DFT (LDA) predicts that NiIr5 (Cmmm) (+1% biaxial strain in the (001) plane) has a near-Fermi-level density of states (DOS, window half-width ≈ 0.2 eV) of 1.291 states/eV per atom.
SevenNet-l3i5 (machine-learned potential) gives Lu₂NO (Imma) a formation energy per atom of -2.44 eV/atom.
DFT-r2SCAN predicts that Cd₃Zn₃SeTe₅ (P2/m) (at 6 gigapascals) has a near-Fermi-level density of states (DOS, window half-width ≈ 0.4 eV) of 0.324 states/eV per atom.
SG4 gives CdTiN₂ (Pna2₁) (remark: doubtful: it includes the strain energy of another functional's geometry) a formation energy per atom of -0.66 eV/atom.
DFT-PBEsol gives ordered Ge₀.₇₅Sn₀.₂₅Se₀.₅Te₀.₅ (P4mm) (uniaxially strained by +1.6% along [110], zero transverse strain) a strain energy per atom of 2.891 meV atom⁻¹ and a σ (uniaxial, tension positive) of 2.314 GPa.
DFT-PBEsol predicts that ordered Mg₀.₂₅Hg₀.₅Zn₀.₂₅Te (R3m) (R3m atomic arrangement with 40% mixed pairs) (remark: doubtful: the gap is so narrow that the bands may be crossed or inverted) has a calculated E_gap of 0.11 eV.
PET-OMat-S (machine-learned potential) gives FeNi5 (P4/mmm) a Voigt–Reuss–Hill shear modulus of 88.72 GPa, an E_Hill of 229.3 GPa, a C11 of 339.3 GPa, a C12 of 64.18 GPa, a C13 of 146.3 GPa and a C33 of 265.6 GPa.
DFT-HSE06 gives In3Ga4BAs8 (P3m1) a calculated E_gap of 0.00 eV.
PET-OMat-S (machine-learned potential) gives CrMg₂AuN (P4/mmm) (remark: not the ground state) a min. optical phonon freq. at Γ (imag. as negative) of 80.97 cm-1.
DFT-HSE06 predicts that MgIn2SiN4 (I-42m) has an average volume per atom of 12.9 Å³/atom.
PET-OMAD-S (machine-learned potential) gives ordered SrMgSn₀.₂₅Ge₀.₇₅ (Pm) a min. optical phonon freq. at Γ (imag. as negative) of 72.10 cm-1.
DFT-r2SCAN gives CaCoRuSiGe (P4mm) a formation energy per atom of -0.55 eV/atom.
DFT-PBEsol predicts that LaCuSn2 (Cmcm) has an average volume per atom of 23.6 Å³/atom.
DFT-HSE06 gives Rb₂HfClBr₅ (I4mm) (remark: doubtful: two programs disagree under PBEsol) an orientationally averaged effective hole mass (harmonic average) of 1.292 mₑ.
DFT-PBEsol predicts that Ba₂GaO₃Br (P4/nmm) (in the Ba₂InO₃Br lattice) (remark: doubtful) has an orientationally averaged effective hole mass (harmonic average) of 2.494 mₑ.
vdW-DF2 gives Co₂Pt₂NiAl (C2/m) (parallel (FM) spin order) a calculated E_gap of 0.00 eV.